First-principles data

- nitrogen-doped CdTe (F-43m) with a dopant concentration of 4.5×10²⁰ atoms/cm³ (3.12% of the tellurium replaced), periodically arranged neutral impurities, cell dimensions from r2SCAN+rVV10 for the undoped crystal, no spin-orbit interaction: LAK on r2SCAN geometries (remark: not checked against measurements) M_rms·V_cell for dopant scattering of holes (q = 0.48 Å⁻¹, states 0.18 eV from E_v) 55 eV Å³
- silicon-doped GaSb (F-43m) with a dopant concentration of 5.5×10²⁰ atoms/cm³ (3.12% of the antimony replaced), periodically arranged neutral impurities, cell dimensions from r2SCAN+rVV10 for the undoped crystal, no spin-orbit interaction: r²SCAN (remark: not checked against measurements) M_rms·V_cell for dopant scattering of holes (q = 0.52 Å⁻¹, states 0.30 eV from E_v) 25 eV Å³